A Ga atom (bonded to 4 O at 1.83 to 1.89 Å) (the lower in coupling of 2 such) in amorphous oxide of Ga and Zn in the atomic ratio 5:1 (melt-quench model no. 3, without defects) was studied in DFT (r2SCAN) (remark: such values missed their lab check; a learned potential made the glass), where its ⁷¹Ga NMR quadrupolar coupling parameter C_Q equals 11.9 MHz and its ηQ equals 0.63.

Within HSE06 on r2SCAN geometries, a Ga atom (bonded to 5 O at 1.86 to 2.06 Å) in a-InGaZnO (In:Ga:Zn = 1:4:1) (melt-quench model no. 6, without defects) (remark: such values missed their lab check; a learned potential made the glass) is found to have a ⁷¹Ga NMR quadrupolar coupling parameter C_Q of -16.0 MHz.